Computed values

When CuGa2Cl8 (P21/c) is calculated with r²SCAN+U+rVV10, the quadrupole coupling size (Ga) is 30.4 MHz and the highest NQR line (Ga) is 17.1 MHz.
We ran r²SCAN+rVV10 on Ag<sub>2</sub>RbBr<sub>4</sub> (P4<sub>2</sub>/mmc, tetragonal) and found that its quadrupole coupling size (Br) is 161 MHz and its highest NQR line (Br) is 84.0 MHz.
When TiO<sub>7</sub>I<sub>2</sub> (Cmc2<sub>1</sub>, orthorhombic) is calculated with r²SCAN+rVV10, the quadrupole coupling size (I) is 973 MHz and the highest NQR line (I) is 286 MHz.
We ran DFT-r2SCAN on InAg<sub>6</sub>Mg (P4/mmm, tetragonal) and found that its quadrupole coupling size (In) is 47.8 MHz and its highest NQR line (In) is 7.97 MHz.
We ran r²SCAN+rVV10 on ZrK<sub>2</sub>CsCl<sub>8</sub> (P2/m, monoclinic) and found that its quadrupole coupling size (K) is 1.89 MHz, its highest NQR line (K) is 0.992 MHz, its field gradient Vzz (Zr) is 2.02 ×10²¹ V/m², its field gradient's asymmetry (Zr) is 0.46, its quadrupole coupling size (Zr) is 8.61 MHz and its highest NQR line (Zr) is 2.48 MHz.
We ran DFT-r2SCAN on ZnAu<sub>2</sub>Pd (I4/mmm, tetragonal) and found that its quadrupole coupling size (Zn) is 0.538 MHz and its highest NQR line (Zn) is 0.161 MHz.
We ran DFT-r2SCAN on BaCaV$_2$O$_7$ (Pnma, no. 62) and found that its quadrupole coupling size (Ca) is 4.14 MHz and its highest NQR line (Ca) is 0.862 MHz.
When GaZn<sub>2</sub>Mg<sub>3</sub>Y<sub>3</sub> (P-62m, hexagonal) is calculated with DFT-r2SCAN, the quadrupole coupling size (Ga) is 11.4 MHz and the highest NQR line (Ga) is 5.72 MHz.
We ran DFT-r2SCAN on NbZrBiO<sub>6</sub> (P-31c, trigonal) and found that its quadrupole coupling size (Zr) is 24.4 MHz, its highest NQR line (Zr) is 7.33 MHz, its field gradient Vzz (Nb) is 3.73 ×10²¹ V/m², its field gradient's asymmetry (Nb) is 0.00, its quadrupole coupling size (Nb) is 28.9 MHz and its highest NQR line (Nb) is 4.81 MHz.
When C10H11CrNO2 (P21/m) is calculated with r²SCAN+rVV10, the quadrupole coupling size (Cr) is 10.6 MHz, the highest NQR line (Cr) is 5.46 MHz, the field gradient Vzz (O) is -1.70 ×10²¹ V/m², the field gradient's asymmetry (O) is 0.13, the quadrupole coupling size (O) is 1.05 MHz and the highest NQR line (O) is 0.314 MHz.
We ran DFT-r2SCAN on Pd4Pt2B (Fddd) and found that its quadrupole coupling size (B) is 0.658 MHz and its highest NQR line (B) is 0.329 MHz.
When Ga<sub>2</sub>Pd<sub>4</sub>MgSc (P4/mmm, tetragonal) is calculated with DFT-r2SCAN, the quadrupole coupling size (Pd) is 37.7 MHz and the highest NQR line (Pd) is 11.0 MHz.
We ran DFT-r2SCAN on GaTiGe (Cmcm, orthorhombic) and found that its quadrupole coupling size (Ga) is 3.91 MHz, its highest NQR line (Ga) is 1.96 MHz, its field gradient Vzz (Ge) is 14.3 ×10²¹ V/m², its field gradient's asymmetry (Ge) is 0.35, its quadrupole coupling size (Ge) is 67.7 MHz and its highest NQR line (Ge) is 11.2 MHz.
We ran DFT-r2SCAN on FeNaIO<sub>6</sub> (P312, trigonal) and found that its quadrupole coupling size (O) is 7.94 MHz and its highest NQR line (O) is 2.30 MHz.
We ran DFT-r2SCAN on GaNi<sub>5</sub>Sc<sub>2</sub>B<sub>2</sub> (P4/mbm, tetragonal) and found that its quadrupole coupling size (Ga) is 16.6 MHz, its highest NQR line (Ga) is 8.32 MHz, its field gradient Vzz (B) is -0.23 ×10²¹ V/m², its field gradient's asymmetry (B) is 0.89, its quadrupole coupling size (B) is 0.228 MHz and its highest NQR line (B) is 0.128 MHz.
We ran DFT-r2SCAN on La2Rh4AlSi3 (P-4m2) and found that its quadrupole coupling size (Al) is 2.63 MHz and its highest NQR line (Al) is 0.789 MHz.